Crystal  Space group  Case  Functional  Volume per atom [Å3/atom]
Zr6FeTe2  No. 189  under uniaxial strain of +1.5% in the [1-100] direction  PBEsol  21